compound, space group, case, method, result, measured
Sr4YBi2AlO12, R-3, -, r2SCAN+rVV10, heat of formation -2.62 eV/atom, -
(011)-oriented CNS2F5 surface, #2, -, r2SCAN+rVV10, surface energy γ 0.10 J/m², -
Hf8C2O, C2/m, -, r2SCAN, compression modulus 154 GPa, -
CaHg10TcTe4S8, P1, -, HSE06, calculated minimum direct band gap 0.51 eV, -
LiHf4Ta14Re16Bi4, #8, -, r2SCAN, density 16.41 g/cc; energy relative to the most stable decomposition products 25 meV per atom; E_coh 7.31 eV/atom; N(EF) 0.29 per eV per atom, -
PdPt3Sc4O14, #166, -, PBEsol, heat of formation -2.01 eV/atom, -
Ti3Cu2ZnGa6, #139, -, r2SCAN+rVV10, compression modulus 124 GPa, -
MgRu4Os2Al2Si7, P-1, -, r2SCAN, calculated minimum direct band gap 0.30 eV; calculated E_gap with SO coupling 0.30 eV, -
ordered LiAgZnGe0.5Si0.5O4, #1, -, HSE06, calculated minimum direct band gap 3.34 eV; calculated E_gap with SO coupling 2.76 eV; density 5.08 g/cc; energy relative to the most stable decomposition products 20 meV per atom, -
Ca4(SH)(OH)7, #156, -, HSE06, calculated minimum direct band gap 5.19 eV, -
Sb2O5, P21, -, HSE06, calculated minimum direct band gap 2.94 eV; calculated E_gap with SO coupling 2.94 eV; density 6.13 g/cc; energy relative to the most stable decomposition products -97 meV per atom, Sb2O5 (C2/c): density 6.7 g/cm³; Sb2O5 (phase not stated): band gap 3.0 eV (anodic passive film on the metal)
ordered Ge0.1Si0.9, #82, -, r2SCAN, cell volume per atom 20.4 Å³/atom, -
Zn2SiSe4, #82, -, HSE06, calculated minimum direct band gap 2.82 eV; calculated E_gap with SO coupling 2.68 eV, -
ScFeP, #62, compare: mixture, PBEsol, PBEsol band gap 0.00 eV, -
CoHPO3·H2O, Pca21, -, r2SCAN+U+rVV10, heat of formation -1.48 eV/atom, -
NaIn2SbN4, Pmn21, -, HSE06, calculated minimum direct band gap 1.62 eV; calculated E_gap with SO coupling 1.61 eV, -